Calculated properties

Q: What does sX-LDA give for KZn4P3 (space group R-3m, #166)?
A: The calculated band gap is 1.00 eV.

Task: estimate the r²SCAN result for Sn(Ga) (site 2 of 2) in Ga2AlB2As5 (space group R3m, #160) (on 1 of 6 sublattice sites).
Answer: ΔE_sub 1.98 eV

Task: estimate the HSE06+D3(BJ) result for a 2D form of W2S3Te (space group Cm, #8) (2 ML) (remark: doubtful).
Answer: CBM depth below vacuum 5.16 eV

Q: What does r2SCAN+rVV10 give for the (010) surface of FePt3Ni4 (space group Immm) (7.5 Å film) (remark: doubtful: it includes the strain energy of another functional's geometry)?
A: The surface energy per unit area is 2.66 J m⁻².

Task: estimate the r²SCAN result for TiAu9 (space group C2/m, #12).
Answer: a-axis length 9.146 Å, lattice parameter b 4.065 Å, c 9.334 Å, calculated density 17.43 g/cm3, mean nearest-neighbour distance 2.847 Å and conventional-cell β 91.73 deg

Task: estimate the HSE result for the (100) surface of RuRh2Pt (space group I4/mmm) (9.5 Å film).
Answer: mean density of states in a window of roughly ±0.2 eV centred on EF 0.923 states/eV per atom

Task: estimate the HSE result for Mn(Fe) (site 2 of 3) in Li4NbFe3O12 (space group P2, #3) (on 1 of 6 sublattice sites) (remark: not the ground state).
Answer: calculated energy gap between occupied and unoccupied states 0.429 eV, total magnetic moment per cell 19 μB and largest atomic spin magnetic moment 2.918 μB

Q: What does r²SCAN give for the (100) surface of InAl4Sb5 (space group I-4) (4.9 Å film) (remark: doubtful: it includes the strain energy of another functional's geometry)?
A: The surface energy per unit area is 0.93 J m⁻².

Task: estimate the HSEsol result for Ag2GeS3(010) surface (space group Cc, #9) (18.1 Å thick film) (remark: doubtful: it includes the strain energy of another functional's geometry).
Answer: surface energy per unit area 0.40 J m⁻²

Task: estimate the rev-vdW-DF2 result for a sheet of NbS2H (space group R3m) (3 layers) (remark: doubtful).
Answer: CBM depth below vacuum 4.57 eV

Q: What does HSE give for N(P) in gallium monophosphide (space group P42/mnm, #136) (on 1 of 16 sublattice sites) (remark: doubtful: it includes the strain energy of another functional's geometry)?
A: The ΔE_sub is 0.99 eV.

Task: estimate the MS0 result for a 2D form of TlCuSe (space group P4/nmm, #129) (2 ML).
Answer: ionisation energy 3.03 eV

Q: What does HSE give for Ag2GaS3(010) surface (space group Cc, #9) (17.9 Å thick film)?
A: The electron work function is 6.47 eV.

Task: estimate the r2SCAN+rVV10 result for neutral Zn(Sc) in ScZn2Ge (space group P4/mmm, #123) (32 atoms/cell).
Answer: mean density of states in a window of roughly ±0.4 eV centred on EF 0.301 states/eV per atom

Q: What does HSE give for Sc6MnAs2 (space group P-62m, #189)?
A: The mean density of states in a window of roughly ±0.2 eV centred on EF is 0.406 states/eV per atom.

Q: What does HISS give for Pd8Cu(110) surface (space group I4/mmm, #139) (17.3 Å thick film) (remark: doubtful: it includes the strain energy of another functional's geometry)?
A: The surface energy per unit area is 1.42 J m⁻².

Task: estimate the LDA result for MnFe4PtNi2(010) surface (space group Cm, #8) (6.8 Å thick film).
Answer: electron work function 4.11 eV

Q: What does r²SCAN give for Ir(Ge) in Zr3GeO8 (space group I-42m, #121) (on 1 of 4 sublattice sites)?
A: The ΔE_sub is 5.37 eV.

Task: estimate the r²SCAN result for Nb2CN (space group Imm2, #44).
Answer: a-axis length 3.003 Å, lattice parameter b 5.721 Å and c 5.203 Å

Task: estimate the r2SCAN+SOC result for Sc2SbTe (space group P4/mmm) (remark: doubtful: it includes the strain energy of another functional's geometry).
Answer: enthalpy of formation -1.24 eV per atom

Q: What does HSEsol+SOC give for Sc2IrO6(001) surface (space group P42/mnm, #136) (14.0 Å thick film)?
A: The electron work function is 4.39 eV.

Q: What does GGA-PBEsol give for neutral Mg(Pd) in Mg3Pd (space group P63cm, #185) (supercell of 24 atoms, under palladium-rich conditions)?
A: The defect formation enthalpy ΔHf is 2.79 eV.

Task: estimate the r²SCAN result for Au substituting for Pd (site 1 of 4) in CoPdNi (space group P3m1) (25% Au).
Answer: a-axis length 2.636 Å, average distance from the impurity site to the 12 nearest atoms 2.705 Å and per-atom volume change ΔV/V0 2.345 %

Q: What does rVV10 give for molybdenum mononitride (space group P63/mmc, #194)?
A: The mean density of states in a window of roughly ±0.4 eV centred on EF is 0.448 states/eV per atom.